Within DD-r²SCANH, tetragonal disilicon dinitride oxide (space group I4/m, No. 87) is found to have a theoretical energy band gap of 8.18 eV.
Within r2SCAN, Cr23C6-type Fe23B6 (space group Fm-3m) is found to have a ΔEf of -0.12 eV per atom.
Within DD-r²SCANH with spin-orbit coupling, CsNaTe (space group P4/nmm) is found to have a theoretical energy band gap of 3.58 eV.
Within r2SCAN, orthorhombic Rb₂CrSe₂ (space group Ibam, No. 72) is found to have a ρ_calc of 3.81 g/cm^3, an E_hull (compound itself excluded from the hull) of 18 meV per atom and a cohesive energy of 3.08 eV per atom.